Computed values

When Cr migration by the interstitial mechanism in HfB2 (space group P6/mmm) is calculated with DFT-r2SCAN (remark: not checked against measurements), the barrier to migration parallel to the (001) plane is 1.76 eV, the 3D migration barrier is 1.91 eV, the relative energy of the true interstitial configuration, referenced to the most stable configuration with the atom on a host site is 0.96 eV and the direct interstitial hopping barrier (no intermediate substitutional configuration) is 0.80 eV.

We ran binary-encounter-Bethe (BEB) theory on G0W0 levels//ωB97X-D3(BJ) on gaseous TaO2I (name: iododioxotantalum) (remark: not checked against measurements) and found that its total ionisation cross section σ$_{ion}$ for 100 eV electrons is 12.5 Å², its total ionisation cross section σ$_{ion}$ for 200 eV electrons is 9.93 Å², its total ionisation cross section σ$_{ion}$ for 500 eV electrons is 5.87 Å² and its total ionisation cross section σ$_{ion}$ for 1000 eV electrons is 3.57 Å².

We ran DD-r2SCAN on Ir on Zr's site in monoclinic ZrO2 (space group P21/c) (net spin 2 μB at charge +1 and 1 μB at charge 0) (remark: the spin is unsure; the host also self-traps holes; such barriers missed their lab check, and real ones can be far lower) and found that its non-radiative hole-capture barrier by Marcus theory, starting from charge state 0 is 0.41 eV.

When the B-Mn pair (B$_{Ga}$–Mn$_{Ga}$) in wurtzite GaN (charge +2, Cs symmetry, atom: the defect's B, with 3 N as neighbours) is calculated with DFT-r2SCAN, the Einstein frequency along the stiffest axis (all other atoms fixed) is 806 cm⁻¹, the single-atom vibrational frequency along the axis of intermediate stiffness with all other atoms frozen is 797 cm⁻¹ and the Einstein-oscillator wavenumber ν̃_E for one atom vibrating along its axis of smallest force constant in an otherwise rigid lattice is 613 cm⁻¹.

When an ordered monolayer of C6H6O (R-OH → RO* + H*, R = phenyl, H* on a surface anion) on clean rutile TiO$_2$(110) slab (5.23 molecules per nm², 2 per cell) is calculated with rev-vdW-DF2 (remark: this kind of calculation missed its lab check; sensitive to the slab's thickness; such tilts were far too large; not every molecule is bonded to the surface; protons moved, so the layer isn't quite the equation's product), the mean polar angle of the tail axes w.r.t. the surface normal is 12.5 degrees.

We ran RPBE//r2SCAN+rVV10 on the etch step *AlF2 + *O + HF(g) + HF(g) → *AlF2-F + *O-H + HF(g) (HF splitting its H-F bond over AlF2 and O, with a second HF as the proton's relay) on a-Al$_2$O$_3$ with 7.2 F atoms/nm² (at a site with one Al that starts bonded to F at 1.65, F at 1.72, O at 1.79 and O at 1.82 Å, 1.11 nm² cell) (remark: not checked against measurements; one patch of a glass that a learned potential made; one site of one small amorphous model; other bonds change too; the surface is metastable, as it has a lower form) and found that its energy of reaction for the most favourable site examined, with reactants and products at infinite separation is -1.47 eV.

When Fe migration by the interstitial mechanism in rutile SnO2 (space group P42/mnm) (path: the lowest for long-range travel along one line, charge +3) is calculated with DFT-PBEsol (remark: not checked against measurements), the migration energy is 0.11 eV and the activation volume for migration (positive when the barrier increases with pressure) is 1.9 Å^3.

We ran PBEsol on r2SCAN geometries on Ag_i in CDO (SiCOH), CH3/Si = 2/3 (charge 0, mean over cells' lowest sites) (remark: not checked against measurements; the glass is a bond-switching model) and found that its incorporation energy with respect to bulk Ag is 2.89 eV and its solution energy relative to a free Ag atom is -0.20 eV.